Simulation summary

r²SCAN predicts that berlinite (aluminum phosphate) has a m_e* of 0.50 mₑ. GGA-PBE predicts that Ca1 Mn1 Te2 (space group C2/m) (remark: doubtful) has a m_e* of 0.56 mₑ. BLYP gives Ge1 N2 O1 Si1 (space group Cc) (uniaxial strain ε = +1% along [010]) a m_e* of 0.50 mₑ. TPSS predicts that Cd2 Hg1 S4 Zn1 (space group P3m1) (+1.6% biaxial strain parallel to (0001), zero out-of-plane strain) has a m_e* of 0.11 mₑ. GGA-PBEsol gives Al2 Nb1 O8 Ta1 (space group Cm) (ε_biax = +3.6% in the (001) plane) a m_e* of 1.72 mₑ. GGA-PBE predicts that O4 Si1 Sn1 (space group Pmn21) (+1% biaxial strain parallel to (001), zero out-of-plane strain) has a m_e* of 0.26 mₑ. GGA-PBE gives ScGaO3 (space group Cm) (-2.4% biaxial strain in the (010) plane, other dimensions held) a m_e* of 0.41 mₑ. GGA-PBEsol gives C1 O8 Ti3 (space group R3m) a m_e* of 1.20 mₑ. GGA-PBE gives Pb2HfGeN4 (space group Cm) (+2% uniaxial strain along [100]) a m_e* of 0.53 mₑ. GGA-PBEsol gives Sn5O6 (space group P21/c) a m_e* of 0.61 mₑ. GGA-PBEsol gives La1 Na1 O6 Zr2 (space group Cm) (remark: doubtful) a m_e* of 0.78 mₑ. SCAN gives YNbO4 (space group P-4m2) (at 15 GPa) (remark: doubtful) a m_e* of 0.66 mₑ.